DFT results

With PBEsol+U, we obtain for Ba1 Ni2 O6 Sr1 (P-6m2) (remark: doubtful: the cell and its end members may not have kept one structure) an alloy formation enthalpy from the P63/mmc parent compounds BaNiO3 and SrNiO3 of 10.60 meV/atom.